Computed values

Calculations on ordered MgSe0.5Te0.5 in R3m with PBEsol yield a volume of 29.6 Å³ per atom. Calculations on CsAlSe2 in C2/c with PBEsol yield a volume of 33.3 Å³ per atom. With HSE06, we obtain for Ag3Hg2In3Te4Se4 in P2 a volume of 31.4 Å³ per atom. Calculations on B20 PtAl in P213 with MEAM (force field) yield a volume of 14.5 Å³ per atom.